Computed values

At the r2SCAN ΔSCF on r2SCAN+rVV10 geometries level, a Nb atom (in Cl2Nb; bonded to 2 Cl, and to 4 W of the surface) of reacted NbCl5 (split into Cl2Nb (on W) and 3 × Cl (on W)) on bare W(110) (coverage 0.88 per nm²) (remark: not checked against measurements; other products may be lower; less sure for a transition metal in a compound) shows a core-level Nb 3d5/2 binding-energy shift (relative to Nb bonded to 5 Cl in gaseous NbCl5, after adding the adsorbate-free surface's work function) of -6.43 eV, an initial-state part of the Nb 3d5/2 shift (relative to Nb bonded to 5 Cl in gaseous NbCl5, after adding the adsorbate-free surface's work function) of -3.13 eV and a final-state (screening) part of the Nb 3d5/2 shift (relative to Nb bonded to 5 Cl in gaseous NbCl5, after adding the adsorbate-free surface's work function) of -3.30 eV.